* CdSnZn2O4 (space group Pm): HSE06+D3(BJ) (remark: doubtful: a label or description may not fit the structure that was computed) calculated largest eigenvalue gap in the neighborhood of the Fermi level 1.277 eV, calculated ε(lowest unoccupied) − ε(highest occupied) 1.277 eV
* CdZnS2 (space group Pmm2): r2SCAN calculated largest eigenvalue gap in the neighborhood of the Fermi level 1.866 eV, calculated ε(lowest unoccupied) − ε(highest occupied) 1.866 eV
* Pb2AlTaO6 (space group Fm-3m), point defect Zn_Al, substituted fraction x = 1/4: r2SCAN calculated largest eigenvalue gap in the neighborhood of the Fermi level 3.310 eV, calculated ε(lowest unoccupied) − ε(highest occupied) 0.000 eV
* Al2PAs (space group Pca2_1), point defect V_P[0], 32-atom supercell: HSE06 (remark: doubtful) calculated largest eigenvalue gap in the neighborhood of the Fermi level 0.344 eV